Calculated properties

alpha-Al2O3 (R-3c, rhombohedral), Ca_Al-N_O pair, charge -1, spin 1/2, about C1 symmetry, nucleus: Al with 1 N at 1.86 Å and 5 O at 1.87 to 2.01 Å, 1.86 Å from the atom with the most spin by DD-PBE0 on HSE06 geometries (remark: the isotropic part lacks core polarization) => isotropic hyperfine parameter a for ²⁷Al -35.3 MHz, ²⁷Al dipolar hyperfine coupling b (A_∥ = a_iso + 2b) 0.75 MHz
wurtzite AlN (P63mc, hexagonal), Si_Al-Zr_Al pair, charge 0, spin 1, about C1 symmetry, nucleus: Al with 4 N at 1.89 to 1.94 Å, 2.8 Å from the atom with the most spin by r²SCAN on HSE06 geometries (remark: the isotropic part lacks core polarization) => isotropic hyperfine parameter a for ²⁷Al -1.46 MHz, ²⁷Al dipolar hyperfine coupling b (A_∥ = a_iso + 2b) 2.12 MHz